the MoO₃ model cluster MoO₂(OH)-OMoO₂OH at the first transition state of its molybdenum–oxygen bond cleavage by HCl in aqueous medium (3 further explicit waters, etchant at 1 mol/L, its parts already together, a path on which the metal first binds the new group; at this point: Mo-Cl forms) was studied in ωB97M-V/SMD//B3LYP-D4, where its Mo-O Wiberg bond order (bond to the leaving group) equals 0.73, its charge of the central Mo in Knizia's intrinsic atomic orbital scheme equals 1.90 e, its net atomic charge of the leaving O from IAO population analysis equals -0.80 e and its Wiberg bond order of the Mo–Cl bond being formed equals 0.17.